{"compound": "Si–N bond cleavage in Si(NH2)3-N(CH3)SiH3 (a cluster model of SiCN) by HF in aqueous solution", "system": "3 further explicit waters, etchant at 1 mol/L, associative path", "method": "ωB97M-V/C-PCM//B3LYP-D4", "remark": "this method missed its lab check; in ωB97M-V/SMD it lies below a neighboring minimum, so is no barrier from that side", "Gibbs energy of the second transition state relative to the separated reactants (H transfer, 25 °C) [kJ/mol]": 10.5}